First-principles data

hydroxylated monoclinic HfO2(-111), with 2.3 terminal OH and 2.3 bridging OH per nm², surface Hf atom (bonded to 6 O, and to N of the adsorbate; 1.7 Å below the adsorbate-free surface's top heavy atom) beside intact adsorbed NH, coverage 0.76 per nm² by r²SCAN ΔSCF on r²SCAN+rVV10 geometries (remark: its lab check passed, but had no case like this; less sure for a transition metal in a compound) => Hf 4f7/2 core-level shift with respect to the substrate line -0.10 eV, initial-state component of the Hf 4f7/2 binding energy shift with respect to the substrate line -0.25 eV, final-state (screening) contribution to the Hf 4f7/2 binding energy shift from the substrate line 0.15 eV